{"compound": "LaAuAs", "space_group": "P3m1", "system": "(11-20) surface, 4.4 Å film", "method": "MS-PBEl", "remark": "doubtful: it includes the strain energy of another functional's geometry", "surface energy [J/m²]": 0.9}
{"compound": "HfSi2", "space_group": "P6_222, hexagonal", "system": "(0001) surface plane, 11.3 Å film", "method": "HSE06", "remark": "doubtful: it includes the strain energy of another functional's geometry", "surface energy [J/m²]": 1.9}
{"compound": "Sr4Sn2PO7", "space_group": "Cm, monoclinic", "system": "middle pair", "method": "r2SCAN", "shortest distance between the two P atoms [Å]": 2.206}
{"compound": "KPtO6I", "space_group": "P312", "method": "sX-LDA", "theoretical band gap [eV]": 3.9}
{"compound": "Sr2PtSn6", "space_group": "P-3m1, trigonal", "method": "r2SCAN+SOC", "density of states within about 0.2 eV of the Fermi level [states/eV per atom]": 0.424}
{"compound": "PdNb2S3Se3", "space_group": "Cm, monoclinic", "system": "two-dimensional crystal, 1 layer", "method": "LDA", "remark": "doubtful", "work function [eV]": 5.5}
{"compound": "MoRuCoAl9", "space_group": "R3, rhombohedral", "system": "Co-site Au (AuCo), 1 in 4", "method": "r2SCAN+rVV10", "density of states within about 0.4 eV of the Fermi level [states/eV per atom]": 0.242, "spin polarisation near the Fermi level [%]": -19.41, "net spin moment of the cell [μB]": 3.88, "largest spin moment on one atom [μB]": 1.289}
{"compound": "SrCuBi", "space_group": "P-6m2, hexagonal", "system": "(11-20) surface plane, 4.5 Å film", "method": "r2SCAN+rVV10+SOC", "theoretical smallest direct gap [eV]": 0.482}